* rhombohedral Ba-Pd-Zn compound Ba2Pd2Zn15 in R-3m, No. 166: DFT (r2SCAN) barium 5d density of states at the Fermi energy per eV per barium atom 0.78, palladium 4d density of states at the Fermi energy per eV per palladium atom 0.16, zinc 3d density of states at the Fermi energy per eV per zinc atom 0.006